[PBEsol] α-cristobalite SiO₂(101) slab bearing 4.9 single silanols (≡Si-OH) per square nanometer of surface, band of the Si-O stretch of O bonded to Si and Y (the lower in wavenumber of 2 such; one mode per cell) at the reacting site after the step Y-O-H* + HfCl4 → Y-O-HfCl3* + HCl (earlier: YCp3 binds at O-H and loses Cp as CpH, then H2O replaces the grafted group's Cp with OH, releasing CpH (twice)), cell area 1.6 nm² (remark: not checked against measurements; another conformer than in r2SCAN+rVV10; one OH had gained or lost an atom beforehand, which the equation doesn't show; the product may have lower forms; rough, from few k-points): infrared intensity (per cell, summed over both in-plane directions) = 610 km/mol